| formula | space group | case | theory | result | experiment |
|---|---|---|---|---|---|
| rutile-type SiO2 | - | external pressure of 2 GPa | PBEsol | static dielectric constant 10.4 | SiO2 (amorphous, fused quartz) at ambient pressure: static permittivity 3.9 (at 1 MHz) |
| yttrium nickel arsenide (Y2Ni12As7) | P-6, #174 | - | PBE | atomic volume 13.9 Å³ per atom | - |
| barium zirconium selenide (BaZrSe3) | P63/mmc, #194 | - | PET-OMat-S (machine-learned potential) | formation energy from the elements -1.60 eV/atom | - |
| Al3B5N8 | Pmm2 | at 3 GPa | rev-vdW-DF2 | atomic volume 9.6 Å³ per atom | - |